When a Cs_Ba center (22-fold site) in barium indium oxide Ba₃In₂O₆ [I4/mmm, #139] (sublattice concentration 1/9) is calculated with DFT (r2SCAN) (remark: doubtful), the net spin moment of the cell is 0.133 μB and the largest spin moment on one atom is 0.212 μB.

When Hg substituting for In in chalcopyrite AgInSe2 [I-42d] (1 in 10) is calculated with PET-MAD-S 1.6 (machine-learned potential), the substitution energy is 1.60 eV.

When a Pd_Rh center in barium rhodium boride BaRhB [P4/nmm, #129] (sublattice concentration 1/8) is calculated with DFT (r2SCAN), the density of states within about 0.4 eV of the Fermi level is 0.580 states/eV per atom.

When Nb2Mo2S3Se5 [Cm] is calculated with DFT-LDA, the density of states within about 0.4 eV of the Fermi level is 0.377 states/eV per atom.

We ran r²SCAN+SOC on the intermetallic CaIrGa₃(100) surface [I4mm, #107] (film 6.3 angstroms in thickness) (remark: doubtful: it includes the strain energy of another functional's geometry) and found that its surface energy is 1.08 J/m².

When intermetallic FeCoPd₂ [I4/mmm, #139] is calculated with DFT (PBEsol), the longitudinal speed of sound in a polycrystal is 5.652 km/s, the transverse speed of sound in a polycrystal is 3.047 km/s and the elastic Debye temperature is 431.1 K.

When a neutral Cu interstitial in Ba2ZrGeO6 [Fm-3m] (40-atom cell, from the pure elements) is calculated with PET-OMat-S (machine-learned potential), the defect formation energy is 5.04 eV.

We ran HSE06+D3(BJ) on a Bi_Zr center (site 2 of 3) in Zr₃S₂Te₄ [P3m1, #156] (sublattice concentration 1/12) and found that its substitution energy is 3.83 eV.

When Mo4Cr3 [Cmmm] is calculated with DFT (r2SCAN), the density of states within about 0.4 eV of the Fermi level is 0.895 states/eV per atom.

When Mg5VO6 [C2/m] is calculated with DFT (r2SCAN), the energy of formation is -2.83 eV per atom.

We ran DFT (r2SCAN) on a neutral Sbᵢ center in hafnium zirconium nickel antimonide Hf₂ZrNi₄Sb₄ [I-42m, #121] (33-atom simulation cell) and found that its largest shift of a host atom is 0.209 Å.

We ran hybrid DFT (HSE06) on a (10-10) film of Be3N2 (about 7 Å thick, with Zn for the outermost Be) and found that its electron affinity is 2.13 eV.

When a Ce_Ba center in barium titanium oxide BaTiO₃ [Amm2, #38] (sublattice concentration 1/6) is calculated with MACE-MPA-0 (machine-learned potential), the substitution energy is -0.66 eV.

We ran HSEsol on a neutral Oᵢ center in SrNi₄SbAs₂ [P4/mmm, #123] (32-atom simulation cell) and found that its density of states within about 0.4 eV of the Fermi level is 0.469 states/eV per atom.

When the (11-20) face of lutetium copper silicide LuCuSi [P6₃/mmc, #194] (film 6.1 angstroms in thickness) is calculated with hybrid DFT (HSE06), the calculated band gap is 0.00 eV.

We ran hybrid DFT (HSE06) on the (001) surface of NaCuF3 [Pnma] (10.7 Å film) (remark: doubtful: the cells may differ in a second way, such as a distortion that only some of them made, so their differences needn't come from the stated change) and found that its surface energy is 0.33 J/m².